GGA-PBE predicts that a (112̄0)-oriented hexagonal close-packed Rh surface (8.2 Å film) has a DOS within ~0.2 eV of E_F of 1.636 states/eV per atom.
AM05 gives a (101̄0)-oriented C14 Laves phase Re₂Y surface (9.4 Å film) a DOS within ~0.2 eV of E_F of 0.632 states/eV per atom.
r²SCAN predicts that a film, in (010) orientation, of Sn₈AuPd (about 12 Å thick (on the ordered crystal's own axes)) has a DOS within ~0.2 eV of E_F of 0.389 states/eV per atom.
GGA-PBE predicts that the (110) surface of RuIrGaAl (P4mm) (8.5 Å film) has a DOS within ~0.2 eV of E_F of 0.735 states/eV per atom.
GGA-PBEsol gives a (010)-oriented monoclinic Pt₃Se₄Te₂ surface (No. 12) (7.7 Å film) a DOS within ~0.2 eV of E_F of 0.533 states/eV per atom.
GGA-PBEsol predicts that the (110) surface of MoB4 (Immm) (7.6 Å film) has a DOS within ~0.2 eV of E_F of 0.262 states/eV per atom.
GGA-PBE gives the (100) surface of PdAuCu2Sn2 (I4mm) (4.0 Å film) a DOS within ~0.2 eV of E_F of 0.446 states/eV per atom.
LDA gives monoclinic AsNbS₄ (No. 8) a DOS within ~0.2 eV of E_F of 0.176 states/eV per atom.
GGA-PBE gives Rh2SiGe (Pmc21) a DOS within ~0.2 eV of E_F of 0.349 states/eV per atom.
GGA-PBE gives the (110) surface of TiCo2Be (Fm-3m) (5.9 Å film) a DOS within ~0.2 eV of E_F of 0.871 states/eV per atom.
GGA-PBEsol predicts that a (100)-oriented orthorhombic TaTi surface (No. 65) (8.1 Å film) has a DOS within ~0.2 eV of E_F of 1.393 states/eV per atom.
LDA predicts that the (110) surface of B2 CoAl (Pm-3m) (6.0 Å film) has a DOS within ~0.2 eV of E_F of 0.879 states/eV per atom.
GGA-PBE gives a (100) film of Nb2Mo3 (about 13 Å thick ({211} on the underlying cubic axes)) a DOS within ~0.2 eV of E_F of 0.756 states/eV per atom.
GGA-PBEsol predicts that a (100)-oriented tetragonal PdPtSi surface (No. 119) (8.1 Å film) has a DOS within ~0.2 eV of E_F of 0.425 states/eV per atom.
rev-vdW-DF2 gives tetragonal RhLaSi₃ (No. 107) a DOS within ~0.2 eV of E_F of 0.337 states/eV per atom.
GGA-PBEsol predicts that the (110) surface of PtAu (P4/mmm) (8.0 Å film) (remark: doubtful: the k-mesh, or the interpolation on it, may be too coarse) has a DOS within ~0.2 eV of E_F of 0.892 states/eV per atom.
WC gives a (110)-oriented orthorhombic MoWSi₄ surface (No. 67) (5.9 Å film) a DOS within ~0.2 eV of E_F of 0.446 states/eV per atom.
rVV10 predicts that the (110) surface of Hf2RuNi (Fm-3m) (6.8 Å film) has a DOS within ~0.2 eV of E_F of 0.842 states/eV per atom.
r²SCAN predicts that a (001)-oriented orthorhombic WTi₂Si₆ surface (No. 21) (6.5 Å film) has a DOS within ~0.2 eV of E_F of 0.803 states/eV per atom.
LDA predicts that the (001) surface of FeCo3 (C2/c) (4.0 Å film) has a DOS within ~0.2 eV of E_F of 1.085 states/eV per atom, a spin polarization ratio near the Fermi energy of -53.06 % and a largest atomic spin magnetic moment of 2.538 μB.
WC gives an isolated sheet of hexagonal NbS₂ (No. 194) (1 layer) a DOS within ~0.2 eV of E_F of 0.852 states/eV per atom.
GGA-PBEsol predicts that a (0001) film of HfSn2 (about 13 Å thick) has a DOS within ~0.2 eV of E_F of 0.615 states/eV per atom.
GGA-PBE gives the (010) surface of Nb3CN2 (Immm) (4.4 Å film) a DOS within ~0.2 eV of E_F of 0.581 states/eV per atom.
GGA-PBEsol predicts that tetragonal NiMnCoFe (No. 99) has a DOS within ~0.2 eV of E_F of 0.837 states/eV per atom, an average v_F of 2.605 10⁵ m/s, a spin polarization ratio near the Fermi energy of -62.07 % and a largest atomic spin magnetic moment of 3.360 μB.